First-principles data

Ni(acac)2 adsorbed on Ni/Si-terminated NiSi(010) (axes b < a < c), acac: acetylacetonate by rev-vdW-DF2 => shortest bond from adsorbate Ni to surface Si 2.28 Å, shortest bond from adsorbate Ni to surface Ni 2.57 Å, shortest bond from adsorbate O to surface Si 1.69 Å, shortest bond from adsorbate O to surface Ni 2.00 Å, shortest bond from adsorbate C to surface Si 2.01 Å, shortest bond from adsorbate C to surface Ni 2.21 Å
HfZrO<sub>4</sub> (space group Pc), C<sub>O</sub>-Ta<sub>Hf</sub> pair, polar orthorhombic phase, Hf and Zr in alternate (001) planes, charge 0, spin 1/2, on the O site with 2 Hf and 1 Zr at a mean 2.11 Å, about C1 symmetry, nucleus: Zr with 6 O at 2.04 to 2.30 Å and 1 C at 2.26 Å, 2.26 Å from the atom with the most spin by PBEsol on HSE06 geometries (remark: this charge is never the stable one) => net spin on the atom (in its Voronoi cell) 0.009 electrons
theta-Al<sub>2</sub>O<sub>3</sub> (space group C2/m), F<sub>O</sub> center, on the O site with 3 Al neighbours at a mean 1.79 Å, net spin 0 μB at charge +1 and 1 μB at charge 0, in a metastable form at charge +1 by HSE06 (remark: one charge is never the lowest (negative U)) => transition level above valence band (+1/0) 5.94 eV, transition level below conduction band (+1/0) 0.64 eV
ZnO (space group P6<sub>3</sub>mc), wurtzite structure, in compression along [2-1-10], other stresses relaxed by r2SCAN (remark: not checked against measurements; approximate; only a few wavevectors were tested) => true stress at the first instability (an elastic one) 21.7 GPa, engineering compressive strain at the first instability 13.8 %